An N atom (bonded to 4 Mo of the surface) of reacted NF3 (split into N (on Mo) and 3 × F (on Mo)) on adsorbate-free Mo (110) facet (coverage 0.89 per nm²) was studied in r2SCAN+rVV10 (remark: other products may be lower), where its closest N–Mo contact distance to the surface equals 1.94 Å, its d_max(N–Mo) to the surface equals 2.40 Å and its height relative to the topmost heavy atom of the surface before adsorption equals 1.1 Å.